{"formula": "CdPSe2S", "sg": "C2/m", "case": "sheet, 1 layer", "xc": "HSE06+D3", "calculated Eg (direct) [eV]": 3.001, "mh* (harmonic average over directions) [m₀]": 0.547}
{"formula": "Nb2Na2Se3S(11-20) surface", "sg": "No. 156", "case": "d_slab = 7.0 Å", "xc": "PBEsol", "remark": "doubtful: the gap is so narrow that the bands may be crossed or inverted", "calculated Eg (direct) [eV]": 0.056}
{"formula": "LiBaGaP2", "sg": "C2/m", "xc": "HISS+SOC", "calculated Eg (direct) [eV]": 1.693, "mh* (harmonic average over directions) [m₀]": 0.351}
{"formula": "TlCuTiTe3", "sg": "P21/m", "case": "(010) surface, 7.8 Å film", "xc": "HSEsol", "calculated Eg (direct) [eV]": 1.308}
{"formula": "Cd5S2SeTe2", "sg": "Cm", "case": "(010) surface, 4.3 Å film", "xc": "r2SCAN", "calculated Eg (direct) [eV]": 2.427}
{"formula": "HgCaI2(11-20) surface", "sg": "No. 166", "case": "d_slab = 6.6 Å", "xc": "HSEsol", "calculated Eg (direct) [eV]": 4.122}
{"formula": "Si2Se", "sg": "No. 63", "case": "two-dimensional structure, thickness of 3 layers", "xc": "r²SCAN+rVV10", "remark": "doubtful: the gap is so narrow that the bands may be crossed or inverted", "calculated Eg (direct) [eV]": 0.081}
{"formula": "alpha-ReCsO4(001) surface", "case": "d_slab = 11.0 Å", "xc": "HSE06@PBE", "calculated Eg (direct) [eV]": 5.910}
{"formula": "Au5BiS4", "sg": "P-1", "case": "(100) surface, 8.1 Å film", "xc": "HSE06", "calculated Eg (direct) [eV]": 1.625}
{"formula": "SrO2(100) surface", "sg": "No. 71", "case": "d_slab = 18.9 Å", "xc": "HSE06", "calculated Eg (direct) [eV]": 3.408}
{"formula": "AlGa2As3(10-10) surface", "sg": "No. 157", "case": "d_slab = 12.0 Å", "xc": "LDA", "calculated Eg (direct) [eV]": 1.234}
{"formula": "Hf5S8Se2", "sg": "No. 12", "case": "two-dimensional structure, 1 ML", "xc": "r²SCAN+D3(BJ)", "calculated Eg (direct) [eV]": 1.466}
{"formula": "Sr2Cu2HfSe5", "sg": "C2/m", "case": "(010) surface, 4.0 Å film", "xc": "HISS+SOC", "calculated Eg (direct) [eV]": 3.167}
{"formula": "TiHfSi2O8(001) surface", "sg": "No. 71", "case": "d_slab = 9.6 Å", "xc": "r2SCAN", "calculated Eg (direct) [eV]": 1.222}
{"formula": "Sb6S2Te7(100) surface", "sg": "No. 12", "case": "d_slab = 8.3 Å", "xc": "GAM", "calculated Eg (direct) [eV]": 0.817}
{"formula": "PtGeS", "sg": "Pca21", "xc": "N12-SX", "calculated Eg (direct) [eV]": 2.145}
{"formula": "TaBa2RbO5", "sg": "No. 71", "xc": "HSE03", "calculated Eg (direct) [eV]": 4.590}
{"formula": "VOF3", "sg": "P21/c", "case": "sheet, 2 layers", "xc": "HISS", "calculated Eg (direct) [eV]": 6.427}
{"formula": "Sn2Pb2S3Se(10-10) surface", "sg": "No. 166", "case": "d_slab = 4.8 Å", "xc": "HISS", "calculated Eg (direct) [eV]": 0.953}
{"formula": "orthorhombic Sb2Se3", "sg": "No. 62", "xc": "HSE06@PBE", "calculated Eg (direct) [eV]": 1.290, "measured": "smallest direct gap 1.22 eV"}
{"formula": "GaSn2CuO4", "sg": "No. 12", "xc": "HISS", "calculated Eg (direct) [eV]": 2.825, "mh* (harmonic average over directions) [m₀]": 0.927}
{"formula": "TiZrGe2O8", "sg": "No. 35", "xc": "HISS", "calculated Eg (direct) [eV]": 4.471}
{"formula": "Sn2CaS5", "sg": "No. 59", "case": "two-dimensional structure, thickness of 3 layers", "xc": "HISS", "calculated Eg (direct) [eV]": 2.782, "mh* (harmonic average over directions) [m₀]": 0.676}
{"formula": "IrCs3H6(110) surface", "sg": "No. 225", "case": "d_slab = 12.7 Å", "xc": "HSE06", "calculated Eg (direct) [eV]": 2.663}
{"formula": "half-Heusler NiZrGe(110) surface", "sg": "No. 216", "case": "d_slab = 8.2 Å", "xc": "HSEsol+SOC", "calculated Eg (direct) [eV]": 0.438}
{"formula": "Ca4BaTe5", "sg": "No. 12", "xc": "HSE06", "calculated Eg (direct) [eV]": 2.845}
{"formula": "Pb4AsI5(010) surface", "sg": "No. 12", "case": "d_slab = 8.9 Å", "xc": "r2SCAN", "calculated Eg (direct) [eV]": 1.738}
{"formula": "SnGeTe2", "sg": "Cm", "case": "(010) surface, 6.4 Å film", "xc": "HISS", "calculated Eg (direct) [eV]": 0.909}
{"formula": "Sn2Ge3Te5", "sg": "No. 8", "xc": "HSE06", "calculated Eg (direct) [eV]": 0.507}
{"formula": "ZrPbF6", "case": "slab cut parallel to the (110) plane, thickness ≈ 9 Å, Cl substituted for the outermost F", "xc": "HSE03", "calculated Eg (direct) [eV]": 5.263}
{"formula": "RbAlPH", "sg": "P63mc", "case": "(11-20) surface, 5.9 Å film", "xc": "HSE06", "calculated Eg (direct) [eV]": 1.854}
{"formula": "Ba2SeTe(110) surface", "sg": "No. 123", "case": "d_slab = 6.8 Å", "xc": "HSE06", "calculated Eg (direct) [eV]": 2.777}